Simulation summary

crystal & symmetry & system & theory & result \\
\hline
Ge63Mo & P-43m & - & r2SCAN & energy of formation 0.04 eV per atom \\
F4KSm & Pnma & - & r2SCAN & bulk modulus 69 GPa \\
CuGaSTe & Cc & - & r2SCAN & energy of formation -0.49 eV per atom \\
Ga3GdGeNi & I4mm & (103)-oriented surface & r2SCAN & surface energy 1.26 J/m² \\
copper tantalum telluride & I-42m & (110)-oriented surface & r2SCAN+rVV10 & surface energy 0.27 J/m² \\
O6Ti2W & P2_1/c & - & r2SCAN & net moment 0.00 μB per atom \\
Ge2O7Sr3 & I4/mmm & - & r2SCAN+rVV10 & depth of the self-trapped hole's level 1.42 eV; hole self-trapping energy 0.46 eV \\
O40Pd8Se15Si & P1 & - & HSE06+D3 & computed band gap with spin-orbit coupling 2.84 eV; density 4.93 g/cm³; energy above competing phases 54 meV/atom \\